formula & space group & case & theory & remark & result \\
\hline
Sr3Al2Sn2 & Immm & n-type carriers & r2SCAN+SOC & The undoped crystal's own electrons and holes change the coefficient by 10 μV/K or more up to 10²¹ per cm³ at 300 K, up to 10²¹ at 600 K and up to 10²¹ at 900 K, and the second set's often at heavier doping and lower temperature too. Those values hang on the overlap, and on giving electrons and holes the same relaxation time. r2SCAN can close a real gap. HSE06 gives these bands no gap & Seebeck coefficient at 300 K (doping 1e+18 per cm³) -2 μV/K; Seebeck coefficient at 300 K (doping 1e+19 per cm³) -2 μV/K; Seebeck coefficient at 300 K (doping 1e+20 per cm³) -2 μV/K; Seebeck coefficient at 300 K (doping 1e+21 per cm³) -1 μV/K \\
gadolinium orthoniobate & C2/c & temperature: 600 K & r2SCAN & - & lattice thermal conductivity 2.5 W/(m K); isotopically pure lattice thermal conductivity 2.5 W/(m K); lattice thermal conductivity in 100 nm grains 2.2 W/(m K); lattice thermal diffusivity 0.84 mm²/s; isochoric heat capacity 3.02 MJ/(m³ K); heat capacity weighted anharmonic linewidth percent of frequency 5.2 \\
Cs2TlFeO4 & I-4 & - & r2SCAN+U & has imaginary modes; without LO-TO splitting & highest zone-center phonon frequency 647 cm⁻¹ \\
Ba4MnRuO8 & Cmmm & Ba 3d core level, reference: barium, in space group 229 & r2SCAN & - & binding energy from the valence band top 779.25 eV; binding energy shift -1.25 eV; initial state part of the shift -2.83 eV; screening part of the shift 1.58 eV \\
La3SbO3 & C2/m & n-type carriers & r2SCAN+SOC & The undoped crystal's own electrons and holes change the coefficient by 10 μV/K or more up to 10¹⁹ per cm³ at 900 K, and the second set's often at heavier doping and lower temperature too. Those values, of which some even have their sign reversed, hang on the gap, and on giving electrons and holes the same relaxation time. r2SCAN usually makes a gap too narrow. HSE06 gives these bands a gap of 1.26 eV & Seebeck coefficient at 600 K (doping 1e+18 per cm³) -699 μV/K; Seebeck coefficient at 600 K (doping 1e+19 per cm³) -504 μV/K; Seebeck coefficient at 600 K (doping 1e+20 per cm³) -309 μV/K; Seebeck coefficient at 600 K (doping 1e+21 per cm³) -135 μV/K \\
Gd2IrO6 & P212121 & temperature: 600 K & r2SCAN & - & lattice thermal conductivity (a) 2.1 W/(m K); lattice thermal conductivity (b) 2.1 W/(m K); lattice thermal conductivity (c) 1.9 W/(m K) \\
BaNb2V2O11 & R-3m & holes & HSE06+SOC & - & Seebeck coefficient at 300 K (doping 1e+18 per cm³) 604 μV/K; Seebeck coefficient at 300 K (doping 1e+19 per cm³) 406 μV/K; Seebeck coefficient at 300 K (doping 1e+20 per cm³) 210 μV/K; Seebeck coefficient at 300 K (doping 1e+21 per cm³) 98 μV/K \\
BaZnCr2O8 & R-3 & holes & HSE06+SOC & - & Seebeck coefficient at 600 K (doping 1e+18 per cm³) 828 μV/K; Seebeck coefficient at 600 K (doping 1e+19 per cm³) 629 μV/K; Seebeck coefficient at 600 K (doping 1e+20 per cm³) 431 μV/K; Seebeck coefficient at 600 K (doping 1e+21 per cm³) 231 μV/K \\